{"compound": "(0001) surface of β-Si3N4 covered by 6.0 NH2 and 6.0 NH per nm²", "system": "reaction N-H* + N-Si(SiCl3)Cl2* → (N)2Si(SiCl3)Cl* + HCl (later ligand exchange; following N-H* + Si2Cl6 → N-Si(SiCl3)Cl2* + HCl; the grafted Si is bonded to one NH of the surface; SiCl3 = trichlorosilyl), 1.50 nm² simulation cell", "method": "r2SCAN+rVV10", "remark": "this method missed its lab check on barriers; may be largely strain; the saddle may be that of another motion", "forward activation energy [eV]": 1.62}
{"compound": "diffusion of the Si self-interstitial along the coincidence interface of Si-terminated CoSi2(111) with bcc Ta(110)", "system": "5:8 surface unit cells, twist angle 24.7°, in-plane strain in Ta of 0.5% and -1.5%", "method": "RPBE", "remark": "the same calculation in r2SCAN missed its lab check; an idealized interface; metastable, as the host can rebuild around the defect; the defect's lowest form includes an antisite, and might come apart", "segregation energy relative to the same defect in bulk CoSi2 (negative = favourable) [eV]": -0.41}
{"compound": "second intermediate in the aqueous cleavage of the Zr-O bond of Zr(OH)3-OSi(OH)3 (a cluster model of a silicate of Zr) by HF", "system": "3 further explicit waters, etchant at 1 mol/L, a path on which the metal first binds the new group; at this point: with the bond whole and a new group other than water on the metal", "method": "ωB97M-V/SMD//B3LYP-D4", "Zr–O(leaving group) Wiberg bond index": 0.26, "central Zr atomic charge (IAO) [e]": 1.79, "IAO partial charge of the leaving oxygen atom [e]": -0.87, "Wiberg index of the Zr–F bond just formed": 0.69}
{"compound": "TiN(001)/Al(111) (rock-salt/fcc) heterostructure", "system": "lowest layer listed first, 10 and 12 surface cells matched, strain within 3%, close-packed rows parallel", "method": "r²SCAN", "remark": "an idealized interface", "interlayer spacing (between the lower TiN and the upper Al) [Å]": 2.06, "shortest N-Al nearest-neighbor distance across the Al-on-TiN interface [Å]": 1.99, "shortest Ti-Al nearest-neighbor distance across the Al-on-TiN interface [Å]": 2.89}
{"compound": "SiHF2_ads → SiHF_ads + F_ads on silicon-terminated TiSi2(111) with the C54 structure", "method": "RPBE//rev-vdW-DF2", "forward activation barrier from the adsorbed reactant [eV]": 0.35}
{"compound": "vacancy left by removing one Rh atom from the Rh/Si-terminated (010) surface of MnP-type RhSi", "system": "ideal bulk-truncated surface", "method": "r²SCAN", "remark": "not checked against measurements", "effective formation energy for the stoichiometric composition of the bulk at 300 °C, relative to that bulk [eV]": 0.80}
{"compound": "non-crystalline In–Ga–Zn oxide with [In]:[Ga]:[Zn] = 4:1:1", "system": "In atom (with a share of the trapped electrons; neighbours O at 2.08, 2.10 and 2.15 Å; nearest metal In at 2.86 Å; 1.48 Å from the defect) at an O vacancy (charge 0; the missing O was bonded to 3 In; nearest metals In at 1.5 Å, In at 1.9 Å, In at 2.9 Å, In at 3.5 Å and In at 3.7 Å)", "method": "LAK ΔSCF on r2SCAN geometries", "remark": "not checked against measurements; a learned potential made the glass; the structure isn't a minimum in HSE06", "In 3d XPS binding energy shift vs. the mean over In atoms in the defect-free film [eV]": -0.51}
{"compound": "Ti(CH2)(CH3) adsorbed on Si-terminated TiSi(210) (axes b < c < a)", "method": "rev-vdW-DF2", "shortest Ti–Si bond length between adsorbate and surface [Å]": 2.43, "minimum Ti(ads)-Ti(surf) bond distance [Å]": 2.71, "shortest C–Si bond length between adsorbate and surface [Å]": 2.04, "shortest C–Ti bond length between adsorbate and surface [Å]": 2.33, "shortest H–Ti bond length between adsorbate and surface [Å]": 2.11, "longest Ti-C bond length in the adsorbate [Å]": 2.21}
{"compound": "decomposition of surface-bound SiBrCH3 to surface-bound CH3 and SiBr on silicon-terminated NbSi2(10-12)", "method": "rev-vdW-DF2", "remark": "not checked against measurements", "energy of reaction with all species adsorbed separately [eV]": -0.56}
{"compound": "SiO2(101) surface in the α-cristobalite phase with a silanol number of 4.9 OH/nm² (single silanols)", "system": "etch step (*O)3SiCl + HF(g) + H2O(g) → (*O)3SiF + HCl(g) + H2O(g) (HF replacing Cl, with H2O as the proton's relay), lateral cell size: 1.63 nm²", "method": "r2SCAN+rVV10", "remark": "this method missed its lab check on barriers", "E_act (adsorbed reactants → TS) [eV]": 0.99, "ΔE_TS vs. isolated reactants [eV]": -0.32, "overall activation barrier including desorption (largest uphill energy difference from any state to a later one) [eV]": 1.14}
{"compound": "gas-phase reaction MoOCl4 + cyclo[OSiH2OSiH2OSiH2OSiH2] → MoO(OSiH2OSiH2OSiH2OSiH2Cl)Cl3", "system": "second reactant: a molecular model of a siloxane ring of four Si; surface modeled: silica", "method": "ωB97X-D3(BJ)", "remark": "the new group bends back onto the metal, which a surface may not allow", "Hirshfeld charge of the molybdenum atom in the product [e]": 0.88, "net atomic charge on the product's reaction-site Si from Hirshfeld population analysis [e]": 0.42}
{"compound": "O at the Ir(111)/β-Si3N4(0001) coincidence interface", "system": "area per solute 1.60 nm², supercell with 25:3 surface cells, rotation angle 30°, in-plane strains in Si3N4 of 3.2% and 3.2%", "method": "r²SCAN", "remark": "not checked against measurements; an idealized interface, with no sites tried inside the Si3N4; includes a transfer of charge that parted faces wouldn't have", "fracture-surface segregation energy of a solute from a substitutional site in bulk Ir to the Si3N4 fracture surface, negative if bound [eV]": -2.77}